Simulation summary

GaSb3Se2Te4 [Cm]
functional: PBE+D3(BJ)
remark: doubtful: the cells may differ in a second way, such as a distortion that only some of them made, so their differences needn't come from the stated change
average Ga-site bond length (3 nearest neighbors): 2.648 Å